NiAuSb2 [P-3m1]
functional: DFT (r2SCAN)
volume: 20.4 Å³ per atom

tetragonal CuN3Pr3 [P4/mmm]
functional: Meep, on r2SCAN+rVV10
wire-grid extinction ratio at 193 nm: 33.7 dB
wire-grid transmittance at 193 nm: 26 %

cubic As8Ga7In [F-43m]
functional: DFT (r2SCAN)
density: 5.32 g/cm³
energy above competing phases: 14 meV/atom
cohesive energy: 3.26 eV/atom

Ti3Co5 [Cmmm], (201) surface
functional: DFT (r2SCAN)
surface energy: 2.51 J/m²

monoclinic CdCu2SSiTe3 [Cm]
functional: r2SCANh
calculated band gap: 1.33 eV

Cu2Al2Se3S [C2]
functional: r2SCAN+rVV10
volume: 20.5 Å³ per atom

La5Pb3As [P63/mcm]
functional: DFT (r2SCAN)
shear modulus: 29 GPa
Young's modulus: 73 GPa

triclinic AsGeS [P-1], temperature: 300
functional: HSE06+D3
lattice thermal conductivity in its best direction at 300 K by the Boltzmann equation in HSE06: 16.12 W/(m K)
mean lattice thermal conductivity with one isotope of each element at 300 K by the Boltzmann equation in HSE06: 8.54 W/(m K)
share of the heat-carrying phonons' scattering that is by four-phonon collisions at 300 K by the Boltzmann equation in HSE06: 11.7 %
free path beyond which half of the heat is carried at 300 K by the Boltzmann equation in HSE06: 49.1 nm
lattice thermal conductivity along a at 300 K by the Boltzmann equation in HSE06: 6.68 W/(m K)
lattice thermal conductivity along b at 300 K by the Boltzmann equation in HSE06: 16.10 W/(m K)

monoclinic BiS4Te [P2/m]
functional: rev-vdW-DF2
net moment: 0.00 μB per atom

monoclinic NbO4Tm
functional: DFT (r2SCAN)
lattice thermal conductivity in its best direction at 300 K by the Boltzmann equation in r2SCAN: 5.83 W/(m K)

Gd3AlO6 [Cmc21]
functional: HSE06, on the structure from r2SCAN, of the electrons alone, at long wavelengths
birefringence: 0.018
refractive index: 1.918

Y5Si3 [P63/mcm], (10-12) surface
functional: DFT (r2SCAN)
surface energy: 1.18 J/m²